When KLiS (P4/nmm, #129) is calculated with HSE06, the calculated bandgap energy is 4.3 eV.